First-principles data

[HSE06] lutetium hafnate in C2/m: κL along a at room temperature (HSE06, BTE) = 5.82 W m-1 K-1, b-axis lattice thermal conductivity at room temperature (HSE06, phonon BTE) = 5.38 W m-1 K-1, c-axis lattice thermal conductivity at room temperature from the Boltzmann transport equation with HSE06 = 5.33 W m-1 K-1, mean free path above which phonons carry half of the heat at room temperature (Boltzmann transport, HSE06) = 39.8 nm, average isotopically pure lattice thermal conductivity at room temperature (BTE, HSE06) = 5.52 W m-1 K-1, four-phonon scattering fraction for heat-carrying phonons at room temperature (BTE, HSE06) = 11.6 %
[r²SCAN] RhScTe in F4̄3m: modulus of rigidity (G) = 52 GPa, Young's modulus (Y) = 137 GPa
[r²SCAN] Mo₄Nb₅Ti₂ in C2/m: calculated energy gap = 0.00 eV
[optB86b-vdW] Bi2As2Se3 in R-3m: magnetization M = 0.00 μB/atom
[HSE06] CaGeMgO₄ olivine: calculated energy gap = 5.56 eV
[r²SCAN] HgN₂W in P6₃/mmc: V/N = 12.7 Å³ per atom
[DD-RSH-CAM with spin-orbit coupling] AlCdCuTe₃ in Cm: calculated energy gap = 1.67 eV
[Boltzmann equation in r²SCAN] BiLa₃S₆ in R3̄: proportion of κL due to wave-like phonon tunnelling at room temperature (Boltzmann equation, r2SCAN) = 9.37 %, lattice thermal conductivity anisotropy ratio κ_max/κ_min at room temperature (BTE, r2SCAN) = 1.12, minimum principal component of κph(300 K) from the BTE at the r²SCAN level = 2.40 W m-1 K-1, average relative linewidth ⟨Γ/ω⟩ at room temperature from the r2SCAN phonon Boltzmann equation = 2.31 %, average κL at room temperature (BTE, r2SCAN) = 2.59 W m-1 K-1